- rhombohedral Ba10N5ClF4 in No. 166: r²SCAN electron mass (in the ab plane) 0.61 m_e, electron mass (along c) 2.1 m_e
- monoclinic NiAuSe4 in No. 10: r²SCAN formation energy -0.20 eV/atom